Computed values

According to r²SCAN, orthorhombic KNaPtO2 in Pmmn, No. 59 has a crystal density of 6.19 g/cm^3, an energy above the lowest-energy combination of other phases of 35 meV atom⁻¹ and a crystal binding energy relative to isolated atoms of 3.85 eV/atom.
At the r²SCAN level, Cu2Te2Se in P-1 shows a ΔEf of -0.01 eV/atom.
At the the Bethe-Salpeter equation (on r2SCAN's bands) level, SiO(SO3) in Pna21 (gap: G0W0) shows a Bethe-Salpeter binding energy Eb of the first singlet exciton of 2.817 eV, a splitting between the lowest singlet and the lowest bright exciton of 0.000 meV, a splitting between the lowest singlet and the first non-dark singlet of 0.000 meV, a total oscillator strength per unit volume of the lowest-energy bright exciton of 1.38 per nm³, an oscillator strength f of the lowest-energy bright exciton, maximized over light polarization of 4.1 per nm³ and an E(S1) − E(T1) of 1162.8 meV.
At the r2SCAN+rVV10 level, the (11-3) surface of ZnAl6Si2 in C2/m shows a surface energy of 0.97 J/m^2.
According to r²SCAN, trigonal Sc3NbBe4Si4 in P-3m1, No. 164 has a total magnetic moment per atom of 0.00 μB/atom.
At the r2SCAN+U level, cubic Ce3Be3Cr2O12 in Ia-3d, No. 230 shows a total magnetic moment per atom of 0.30 μB/atom.
At the r2SCAN+rVV10 level, tetragonal Lu2PSe in P4/mmm, No. 123 shows an unscreened plasma frequency along a of 5.30 eV, a b-axis plasma energy ħω_p of 5.30 eV, a Drude plasma frequency for E ∥ c of 5.46 eV and a max. eigenvalue of the ωp tensor of 5.46 eV.
According to r²SCAN, Sc3Ni2In3 in P-62m has a crystal density of 6.54 g/cm^3, a crystal binding energy relative to isolated atoms of 4.10 eV/atom and a N(EF) of 0.55 per eV per atom.
At the r²SCAN level, a hexagonal Ti4GeN3(10-11) slab in P6_3/mmc, No. 194 shows a surface energy of 1.84 J/m^2.
According to r²SCAN, cubic Ti3Ni2Ga in Fd-3m, No. 227 has a B0 of 158 GPa.
According to LDA, rhombohedral LiO2 in R-3m, No. 166 has a shear modulus G of 42 GPa and a Young modulus of 104 GPa.
According to r2SCAN+rVV10, monoclinic Sr2HgSbO6 in C2/m, No. 12 has a calculated minimum direct band gap of 0.53 eV.
At the PBEsol level, orthorhombic Co2NiGaGe2 in Cmmm, No. 65 shows an average volume per atom of 13.5 A^3/atom.
According to r2SCAN+rVV10, monoclinic Hg2AsP3 in Pc, No. 7 has a total magnetic moment per atom of 0.00 μB/atom.
Measurements on Fe2O3 (R-3c) find a bulk modulus of 206.6 GPa (adiabatic). At the r2SCAN+U level, orthorhombic Fe2O3 in Cmc2_1, No. 36 shows a B0 of 58 GPa.
According to r²SCAN, Cs2SrSiS4 in I-42m has a ΔEf of -1.49 eV/atom.
According to HSE06+D3, triclinic NbMoTcS6 in P1, No. 1 has a calculated energy gap of 1.15 eV.
According to r2SCAN+rVV10, SrPa2B2O8 in R-3m (remark: the magnetic order is undecided) has a maximum local moment m_max of 0.69 Bohr magnetons, a μ0M of 0.17 T and a FM stabilisation energy against the most favourable competing order of 0.0 meV per magnetic atom.
At the r²SCAN level, a monoclinic Mg6Pd3Sn(1 1 -2) slab in C2/c, No. 15 shows a surface energy of 0.90 J/m^2.
At the B3LYP level, Ti3SnO8 in C2/m shows an electronic part of the relative permittivity (εel) of 3.99, a lowest optical phonon frequency at Γ of 91 cm-1 and a wavenumber of the highest vibrational mode at the Brillouin zone center with TO–LO splitting of 1001 cm-1.
According to r2SCAN+U, triclinic Ag3CuO6 in P1, No. 1 has a calculated energy gap of 0.59 eV.
According to HSE06, rhombohedral GaGe2AsTe6 in R3, No. 146 has a calculated energy gap of 0.89 eV.
At the Boltzmann equation in r2SCAN+rVV10, with Ca's mass set to 87.6 level, CaPo in P63/mmc (temperature: 300, mass of: Ca, mass: 87.6) shows a κl,avg (300 K, BTE, r2SCAN, mass of one element modified) of 3.19 W/(m K), a lattice thermal conductivity along the most conductive direction at 300 K (BTE, r2SCAN, atomic mass of one element changed) of 3.61 W/(m K), a lattice thermal conductivity along the least conductive direction at 300 K (BTE, r2SCAN, one element's atomic mass modified) of 2.97 W/(m K), a ratio of κph along the most conductive direction to that along the least conductive at 300 K with one element assigned a different mass (Boltzmann transport, r²SCAN meta-GGA) of 1.22, a mean phonon thermal conductivity of the isotopically pure crystal at 300 K from the Boltzmann transport equation in r2SCAN, with the mass of one element altered of 3.20 W/(m K) and a mean relative phonon linewidth at 300 K (BTE, r2SCAN, one element's mass changed) of 1.34 %.
According to r²SCAN, orthorhombic LiMgBeBC2 in Pmma, No. 51 has a crystal density of 2.43 g/cm^3, an energy above the lowest-energy combination of other phases of 213 meV atom⁻¹, a crystal binding energy relative to isolated atoms of 4.83 eV/atom and a N(EF) of 0.05 per eV per atom.
According to r2SCAN+rVV10, trigonal MgZn2As2 in P-3m1, No. 164 has a total magnetic moment per atom of 0.00 μB/atom.
According to r2SCANh, garnet-type Li3Sm3Te2O12 has a ΔEf of -2.56 eV/atom.
At the PBEsol level, tetragonal AlCrZr12N16 in P4/mmm, No. 123 shows a ΔEf of -1.69 eV/atom.
At the r²SCAN level, monoclinic ZnSc8Hf4Zr2N15 in C2/m, No. 12 shows a calculated energy gap of 0.00 eV.
At the r²SCAN level, a trigonal Ti3Mo4C7(01-13) slab in P3m1, No. 156 shows a surface energy of 2.72 J/m^2.
According to r²SCAN, a rhombohedral Al3B5(0001) slab in R-3m, No. 166 has an electron work function of 4.45 eV.
According to r²SCAN, monoclinic Ag2In2Te3Se in C2, No. 5 has an EPC constant λ at a p-type doping level of 0.1 holes/atom (r2SCAN) of 0.32, an Allen–Dynes log-average phonon frequency (0.1 holes/atom, r2SCAN) of 5.9 meV, a superconducting critical temperature Tc at a hole doping of 0.1 per atom (anisotropic theory, r2SCAN) of 0.0 K and a r2SCAN-calculated critical temperature for superconductivity at a hole doping level of 0.1 per atom of 0.0 K.
At the DD-RSH-CAM with spin-orbit coupling level, AlHSe in P42/mmc shows a calculated bandgap difference (lowest direct − fundamental, DD-RSH-CAM) of 0.34 eV.